Simulation summary

At the GAM level, RbCdP (P6$_3$/mmc) shows an electron effective mass of 0.05 m₀.
At the DFT-r2SCAN level, Cu$_2$InGaSe$_2$Te$_2$ (C2) (+3% biaxial (001) strain at constant perpendicular cell length) shows a lowest zone-center optical phonon frequency (negative if imaginary) of 50.76 1/cm.
At the DFT (LDA) level, GaCl$_3$ (P$\bar{1}$) shows a theoretical bandgap of 3.86 eV.
According to AM05, Rb$_3$NaCuI$_5$ (Imm2) has an orientationally averaged effective hole mass (harmonic average) of 1.102 m₀.
At the PET-OMat-S (machine-learned potential) level, 4H-GeC shows a mean atomic volume of 12.2 Å³/atom.
According to r²SCAN+D3(BJ), InBiS3 (C2/m) has an average of the 5 shortest interatomic distances from the Bi site of 2.791 Å.
At the DFT-PBEsol level, LuWN3 (P21/m) (remark: without LO-TO splitting) shows a top zone-centre optical mode of 940 1/cm.
According to BEEF-vdW, Zr$_3$Ti$_2$Zn (P4/mmm) has a lowest zone-center optical phonon frequency (negative if imaginary) of 81.57 1/cm.
At the DFT-PBEsol level, Zr$_4$W (I4/m) shows a mean atomic volume of 20.7 Å³/atom.
According to DFT-HSE06, MgZn2Se2Te (Cmc21) has a theoretical smallest valence-to-conduction band gap at the same k-point of 2.056 eV.
According to SevenNet-0 (machine-learned potential), InGeSbI$_6$ (P312) (remark: without LO-TO splitting) has a top zone-centre optical mode of 129 1/cm.
According to DFT-r2SCAN, Ta$_2$AuAl (Cmm2) (lattice fixed to that of Ta$_2$AuZn) has a density of states N(E) averaged over approximately E$_F$ ± 0.2 eV of 0.463 states/eV per atom, an average Fermi velocity of 4.317 10⁵ m/s, a direction-averaged Drude plasma frequency of 4.324 eV and a ρ × λ (directional average) of 16.00 10⁻¹⁶ Ω m².
According to DFT-r2SCAN, AlSb (P4$_2$/mnm) (-0.5% strain applied along the [110] axis) has a lowest zone-center optical phonon frequency (negative if imaginary) of 20.20 1/cm, a mean κ$_{lat}$ (T = 300 K) of 19.43 W m-1 K-1, a κ$_{lat}$ ⊥ c at 300 K of 16.79 W m-1 K-1, a lattice contribution to the c-axis thermal conductivity at 300 K of 24.72 W m-1 K-1 and a lattice thermal conductivity (κ$_{xx}$ + κ$_{yy}$ + κ$_{zz}$)/3 at 300 K with one isotope per element of 19.81 W m-1 K-1. Experiment gives unstrained AlSb (F-43m) a thermal conductivity of 0.6 W/(cm K) (298 K, lattice part). Experiment gives unstrained AlSb (sphalerite, F-43m) a thermal conductivity of 60 W/(m K) (300 K).
According to r²SCAN+SOC, Pt$_4$Pd$_3$Au$_5$ (Cm) (remark: doubtful) has a mixing enthalpy with respect to P$\bar{3}$m1 PtPd$_2$ and P$\bar{3}$m1 PtAu$_2$ of -34.37 meV/atom.
According to SevenNet-0+D3(BJ) (machine-learned potential), CaReF6 (R-3m) (on the lattice of SrReF6) (remark: doubtful: it relaxed to a cell whose proportions differ from the given one's by over 8%; without LO-TO splitting) has a top zone-centre optical mode of 718 1/cm.
According to DFT-PBEsol, TaRhNi$_2$ (P4/mmm) has a c$_{13}$ of 186.8 GPa, a c$_{33}$ of 372.8 GPa, a c$_{44}$ of 157.3 GPa, a direction-averaged Drude plasma frequency of 2.856 eV, an ω$_p$ (basal plane) of 2.861 eV and an unscreened plasma frequency along c of 2.846 eV.
At the DFT-r2SCAN level, ScTiNO2 (I212121) shows an E$_{form}$ of -2.85 eV per atom.
At the PET-OMat-S (machine-learned potential) level, TiVCo2As2 (P-4m2) shows a bulk modulus B of 146 GPa.
At the DFT-PBEsol level, ZrFeRhGa (F-43m) (+0.75% biaxial strain in the (001) plane) (remark: without LO-TO splitting) shows a top zone-centre optical mode of 226 1/cm.
According to DFT-PBEsol, Nb$_6$CN$_5$ (P$\bar{6}$m2) has a mean atomic volume of 10.7 Å³/atom.
At the N12 level, Pd$_4$ZnCuAl$_2$ (Cmmm) shows a density of states N(E) averaged over approximately E$_F$ ± 0.2 eV of 0.373 states/eV per atom.
According to rVV10, VInSbF$_6$ (P3) has a lowest zone-center optical phonon frequency (negative if imaginary) of 78.62 1/cm.
According to DFT-r2SCAN, Nb$_3$N (R$\bar{3}$c) has a density of states N(E) averaged over approximately E$_F$ ± 0.2 eV of 0.680 states/eV per atom.
At the DFT-HSE06 level, InGa$_6$P$_5$As$_2$ (R3m) (uniaxial [11$\bar{2}$0] strain of -2.25%, laterally clamped) shows a theoretical bandgap of 1.21 eV.
According to PET-OMat-S (machine-learned potential), WSnS$_2$Te$_2$ (C2) (remark: without LO-TO splitting) has a top zone-centre optical mode of 455 1/cm.
According to DFT-HSE06, InAl2BP4 (R3m) (at 16 GPa) has a theoretical smallest valence-to-conduction band gap at the same k-point of 0.919 eV.
At the DFT-r2SCAN level, MgScIrRh (F$\bar{4}$3m) shows a mean atomic volume of 15.7 Å³/atom.
According to AM05, V$_3$Zn$_6$Al$_2$Ga (C2/m) (4 GPa) has a density of states N(E) averaged over approximately E$_F$ ± 0.4 eV of 0.403 states/eV per atom.
At the DFT-r2SCAN level, Ti$_2$MoS$_5$Se (Cm) shows a density of states N(E) averaged over approximately E$_F$ ± 0.2 eV of 0.433 states/eV per atom.
According to r²SCAN+D3(BJ), Cu$_2$Bi$_2$O$_2$SSe (P4mm) (-2.4% strain applied along the [001] axis) has a lattice constant a of 3.900 Å, a unit-cell parameter c of 8.529 Å, a D$_{calc}$ of 8.808 g cm⁻³, a mean distance to the closest neighbouring atom of 2.345 Å, a shortest bond length from S to its first coordination sphere of 2.339 Å and a distance from S to its farthest first-shell neighbor of 2.339 Å.
At the DFT-PBEsol level, Hf$_3$MnO (Pm$\bar{3}$m) shows a density of states N(E) averaged over approximately E$_F$ ± 0.2 eV of 0.622 states/eV per atom, a spin polarisation near the Fermi level of -14.47 %, a Hill-averaged shear modulus G$_H$ of 84.46 GPa, a polycrystalline Young's modulus (Hill) of 214.4 GPa, a c$_{11}$ of 287.0 GPa and a c$_{12}$ of 88.52 GPa.
According to DFT-r2SCAN, GeSi$_5$C$_2$ (R3m) has a density of states N(E) averaged over approximately E$_F$ ± 0.2 eV of 0.131 states/eV per atom.